## quartz (SiO2) [P3221], hydrogen interstitial complexed with a tin-on-silicon substitution, charge +1, C1 symmetry, atom: the defect's H, with 1 O as neighbours
r²SCAN results
distance H···O (to the nearest acceptor that the O-H faces): 2.01 Å
distance O···O (to the nearest acceptor that the O-H faces): 3 Å
angle O-H···O (to the nearest acceptor that the O-H faces): 179 degrees